DFT-LDA run on Co5IrMo2 [Amm2] finished: magnetization M = 0.1 Bohr magnetons per atom
WC run on FeCoIn [P3m1] finished: magnetization M = 1.1 Bohr magnetons per atom
GGA-PBEsol run on BiGdSO2 [Cm] finished: magnetization M = 1.4 Bohr magnetons per atom
r²SCAN run on Al7CoTa2Ti2 [Imm2], -0.5% isotropic strain within the (001) plane finished: magnetization M = 0.1 Bohr magnetons per atom